r2SCAN predicts that an excess nitrogen atom in a-Ti35Si22N43 (average over structural models, each at its lowest-energy site) (remark: a most stable site has a host atom moved to another place, and a lower one may have been missed; a learned potential made the glass) has a distance from N to the nearest host atom of 1.72 Å and a coordination number of N of 4.3.